DFT results

Task: estimate the PBEsol on HSE06 geometries result for the (N(O)–Li(Mg)) defect complex in B1 magnesia (charge 0, spin 1, about C2v symmetry, nucleus: Mg with 5 O at 2.03 to 2.12 Å and 1 N at 2.19 Å, 2.19 Å from the atom with the most spin, mean of 4 alike) (remark: the isotropic part lacks core polarization).
Answer: isotropic ²⁵Mg hyperfine coupling a 1.62 MHz and axial ²⁵Mg hyperfine coupling b (A∥ = a + 2b) -0.44 MHz